formula & symmetry & system & method & remark & result \\
\hline
Sn$_{2}$PbBaO$_{6}$ & #123 & - & B3LYP & - & calculated minimum vertical band gap 3.938 eV \\
ordered MoS$_{0.25}$Se$_{1.75}$ & #156 & under biaxial strain of +0.5% in the (0001) plane & PBE+D3(BJ) & - & a-axis length 3.275 Å; unit-cell edge length c 25.21 Å; crystal density 6.871 g cm⁻³; ⟨d$_{NN}$⟩ 2.509 Å; shortest Se–X distance (X in the first shell) 2.525 Å; maximum first-shell Se–neighbour separation r$_{max}$ 2.534 Å \\
Al$_{3}$P$_{2}$As & #156 & - & HSE & - & calculated E$_{g}$ 2.1 eV \\
Sb2SSeTe & R3m & - & revPBE+D3(BJ) & doubtful: it includes the strain energy of another functional's geometry & E$_{form}$ -0.3 eV per atom \\